Simulation summary

orthorhombic zinc silicon nitride in Pna2₁, Pd_Si center, substitution level 1/8 by DD-r²SCANH -> theoretical gap between the highest occupied and lowest unoccupied levels 1.979 eV, net spin magnetization integrated over the cell 2 Bohr magnetons, maximum spin magnetic moment on a single atom 0.715 Bohr magnetons
Ta₂Co in I4/mcm, Al_Co center, substitution level 1/8 by BEEF-vdW (remark: doubtful: the average over energy may be far from the value at the Fermi level itself, and can even change the other way) -> electronic density of states near the Fermi level (within about 0.4 eV) 0.993 states/eV per atom
MnAl₂Ga in P4₂/mnm by PBEsol -> electronic density of states near the Fermi level (within about 0.4 eV) 0.386 states/eV per atom, spin polarization around the Fermi energy 31.02 %, maximum spin magnetic moment on a single atom 0.960 Bohr magnetons
Sr₂FeO₃F in I4mm by PBEsol -> maximum spin magnetic moment on a single atom 3.342 Bohr magnetons
Nb2RhAl3 in P63/mmc by r²SCAN+SOC -> formation enthalpy -0.7 eV atom⁻¹
Rb₂LiHgF₆ in Fm3̄m by r²SCAN-L -> electronic density of states near the Fermi level (within about 0.4 eV) 0.466 states/eV per atom
In₂HfSe₃ in P2₁/m by rVV10 (remark: without LO-TO splitting) -> maximum zone-center phonon frequency (no LO-TO splitting) 184 cm^-1
Rb₂AsP₂ in Fmmm, P_As⁰ center, 50-atom supercell by r2SCAN -> average nearest-neighbor outward relaxation at the defect site -0.066 angstrom, max. displacement of host atoms 0.078 angstrom